Computed values

Ca3Te2Se (space group P-3m1, trigonal) was studied in r²SCAN+rVV10, where its shear modulus equals 30 GPa and its Young's modulus equals 74 GPa.
Within a learned potential, on slabs that it relaxed and DFT didn't, TlNi2S2 (space group I4/mmm, tetragonal) is found to have a mean surface energy of the equilibrium shape, from slabs that a learned potential relaxed and DFT didn't of 0.51 J/m², a share of the equilibrium shape on its main form of face, from slabs that a learned potential relaxed and DFT didn't of 46 %, a flatness of the equilibrium shape, from slabs that a learned potential relaxed and DFT didn't of 1.54, an elongation of the equilibrium shape, from slabs that a learned potential relaxed and DFT didn't of 1 and a sphericity of the equilibrium shape, from slabs that a learned potential relaxed and DFT didn't of 0.91.
Within HSE06, HfNbO4 (space group I41md, tetragonal) is found to have a calculated band gap of 1.50 eV.
The (1 3 0) surface of Ti4GeN2 (space group Cmcm, orthorhombic) was studied in r2SCAN (remark: on (130), with the saddle 0.47 eV below the gas), where its barrier to splitting gaseous H2 in r2SCAN equals 0 eV.
Within r2SCAN, the (1 0 1) surface of tetragonal V5Si3 is found to have a work function of 4.21 eV.
Within HSE06, Cd2NiTeO6 (space group P21/c) is found to have a calculated least direct gap of 2.89 eV and a calculated band gap with spin-orbit coupling of 2.88 eV.
V36Rh17SiC18 (space group P-6m2, hexagonal) was studied in r2SCAN, where its net magnetic moment equals 0.00 μB/atom.
Ag2SiO3 (space group P212121) was studied in r²SCAN+rVV10, where its net magnetic moment equals 0.00 μB/atom.
CaCuSi2 (space group P21/m, monoclinic) was studied in r2SCAN, where its formation energy equals -0.43 eV/atom.
Within r2SCAN, CaLaCuSi3 (space group Fmmm, orthorhombic) is found to have a calculated band gap of 0.00 eV.
The (021) surface of CaZn2Si2 (space group C2/m) was studied in r²SCAN+rVV10, where its surface energy equals 0.93 J/m2.
Within r²SCAN+rVV10, with faces that a learned potential relaxed and DFT didn't, RhGeTe4 (space group P2/m, monoclinic) is found to have a formation energy of a 5 nm particle, from slabs that a learned potential relaxed and DFT didn't of -0.136 eV per atom.
Within HSE06, Ga3AlN4 (space group Pmn21) is found to have a calculated band gap of 3.82 eV. Experiment gives Al0.25Ga0.75N (alloy) an optical gap of 4.2 eV (film, nanostructure, 10 K, approximate absorption edge, waveguide layer in GaN quantum dot heterostructure, photoluminescence excitation).
The (14-50) surface of W6Mo (space group R-3, rhombohedral) was studied in r2SCAN, where its surface energy equals 3.48 J/m2.
Within PET-MAD, on structures that it relaxed and DFT didn't, the (0001) surface of 4Hb-TaS2 (remark: on the second side of (0001), next to S) is found to have a barrier to splitting gaseous H2 by a learned potential, which relaxed the structures of 1.34 eV, a barrier to splitting adsorbed H2 by a learned potential, which relaxed the structures of 1.44 eV, a transition-state energy for splitting H2 by a learned potential, which relaxed the structures of 1.34 eV and an energy of H2's fragments side by side by a learned potential, which relaxed the structures of -0.14 eV.
Within r²SCAN+U, ZnMnSi2O6 (space group C2/c, monoclinic) is found to have a net magnetic moment of 0.00 μB/atom.